At the HSE06 hybrid DFT level, orthorhombic GaAl₂ScN₄ (Pmm2) (same cell size and shape as YAl₂GaN₄) shows a calculated smallest valence-to-conduction band gap at the same k-point of 3.770 eV.

At the r²SCAN+SOC level, monoclinic InPdAu₄ (C2/m) shows a cell volume per atom of 17.4 A^3/atom.

According to rVV10, monoclinic C₃ClN (P2₁/m) has a me* of 1.09 m_e.

According to WC, orthorhombic Al₃GaP₃Sb (Pmm2) has a cell volume per atom of 22.4 A^3/atom.

According to DFT (PBEsol), trigonal ordered Sn₀.₅Ge₁.₅C (P3m1) (at 2.5 GPa) (remark: without LO-TO splitting) has an ω_max(Γ) of 652 1/cm.

At the DFT (PBEsol) level, rhombohedral HgCd₆Te₇ (R3m) shows a cell volume per atom of 34.2 A^3/atom.

According to PET-MAD-S 1.6 (machine-learned potential), Fr2NbSeI3Cl2 (Cm) has an E_f of -1.50 eV atom⁻¹.

According to DFT-LDA, cubic InNi₃ (Pm3̄m) has a cell volume per atom of 12.1 A^3/atom.